First-principles data

[HSE06+D3(BJ)] ZrTeS4 (P2/m): minimum optical phonon frequency ω_min at the Γ point (imaginary modes negative) = -40.74 cm^-1